Calculated properties

## aqueous Ga-O scission with HF2⁻ as the etching species (Ga(OH)F(H2O)-OGa(OH)2(H2O) cluster for Ga2O3), 3 further explicit waters, etchant at 1 mol/L, a path on which the metal first binds the new group
ωB97M-V/C-PCM//B3LYP-D4 results
remark: this method missed its lab check; the metal has fewer neighbors than in many solids, so may react far more easily than its film; the metal may hold too few waters; ωB97M-V's barriers on metals are below measured ones; forms with a further bridge, which can be much lower, were left out
activation free energy at 25 °C (largest rise from the reactants or any earlier minimum): 36.1 kJ/mol
log10 of the Eyring rate constant per bond (s⁻¹) at 25 °C and 1 M etchant: 6.5